{"compound": "•Ge≡Ge3 defect near the GeO₂/Ge(001) interface", "system": "1.5 Å into the Ge from interface 2, total charge 0, reaction: Ge-H + HF → Ge-F + H2", "method": "RPBE", "remark": "one path at one site in one model; not checked against measurements", "TS energy vs. isolated neutral passivated site + HF(g) [eV]": 1.98, "final-state energy relative to the isolated neutral passivated site and gas-phase HF [eV]": 0.46, "total-energy change from separated reactants to separated products [eV]": -0.08}
{"compound": "a Si dangling bond (backed by two Si and one O) near the interface of HfSiO4 on Si(001)", "system": "0.6 Å into the Si from interface 2, the lower (001) face of Si against HfSiO4, total charge 0, reaction: Si-H + HF → Si-F + H2", "method": "HSE06 hybrid DFT", "remark": "one path at one site in one model; an end point may not be fully relaxed; more than one step, with one saddle converged; HSE06 and r2SCAN have different tops; not checked against measurements", "TS energy vs. isolated neutral passivated site + HF(g) [eV]": 0.84}